When Zr substituting for Nb (site 3 of 3) in Nb3WV2C6 [Pm] (1 in 6) is calculated with DFT-r2SCAN, the a is 5.395 Å, the unit-cell edge length b is 3.099 Å, the cell length c is 7.525 Å, the average of the 6 shortest interatomic distances from the doping site is 2.271 Å and the volume change per atom is 1.266 %. We ran DFT-PBEsol on Al substituting for Ni (site 3 of 4) in Fe2CoNi4 [R3m] (25% Al) and found that its a is 2.534 Å, its cell length c is 41.88 Å, its average of the 12 shortest interatomic distances from the doping site is 2.501 Å and its volume change per atom is 4.775 %. When a Zn-for-Ge substitution in GeSb<sub>2</sub>Te<sub>4</sub> [No. 160] (sublattice concentration 1/4) is calculated with r2SCAN+rVV10, the a is 4.224 Å, the cell length c is 42.93 Å, the average of the 3 shortest interatomic distances from the doping site is 2.604 Å and the volume change per atom is 0.181 %. We ran DFT-r2SCAN on Bi substituting for Ge (site 1 of 2) in hexagonal Pd2Ge [P-62m] (11.1% Bi) and found that its a is 6.853 Å, its cell length c is 3.437 Å, its average of the 9 shortest interatomic distances from the doping site is 2.707 Å and its volume change per atom is 3.289 %. When Ag3ZnIn3 [P63/mmc] is calculated with DFT-r2SCAN (remark: doubtful: the k-mesh, or the interpolation on it, may be too coarse), the a is 8.577 Å and the cell length c is 4.476 Å. When a film with its surfaces parallel to the (001) planes of CmAs (roughly 12 angstroms thick) is calculated with DFT-PBEsol, the a is 4.115 Å, the average nearest-neighbor distance is 2.879 Å and the geometric thickness (center to center of the outermost atoms) is 8.844 Å. We ran DFT-r2SCAN on Bi<sub>2</sub>IrSc<sub>4</sub> [No. 140] and found that its a is 11.09 Å, its cell length c is 5.577 Å, its theoretical density is 7.653 g cm⁻³, its average nearest-neighbor distance is 2.827 Å and its shortest nearest-neighbor distance is 2.740 Å. When a Cr-for-Fe substitution (12-fold site) in Fe<sub>2</sub>Ge [No. 189] (sublattice concentration 1/18) is calculated with DFT-r2SCAN (remark: doubtful: the cells may differ in a second way, such as a distortion that only some of them made, so their differences needn't come from the stated change), the a is 6.600 Å, the cell length c is 3.038 Å, the average of the 12 shortest interatomic distances from the doping site is 2.700 Å and the volume change per atom is 1.432 %. When Si2S [P21/m] is calculated with r2SCAN+rVV10, the a is 3.887 Å, the unit-cell edge length b is 3.467 Å, the cell length c is 9.611 Å, the theoretical density is 2.310 g cm⁻³, the average nearest-neighbor distance is 2.216 Å and the mean separation ⟨d⟩ between sulfur and its 2 closest neighbors is 2.183 Å. When 2H-S<sub>2</sub>Sn is calculated with r2SCAN+D3(BJ), the a is 3.659 Å and the cell length c is 5.955 Å. In experiments on S2Sn (P-3m1), a = 3.638, c = 5.88 Å (hexagonal). We ran DFT-r2SCAN on a Ti-for-Ta substitution in Al<sub>3</sub>CoTa<sub>2</sub> [No. 166] (sublattice concentration 1/8) and found that its a is 5.061 Å, its cell length c is 11.79 Å, its average of the 16 shortest interatomic distances from the doping site is 2.954 Å and its volume change per atom is 0.034 %. When BaHIS [No. 186] is calculated with DFT-PBEsol, the a is 5.185 Å and the cell length c is 11.10 Å.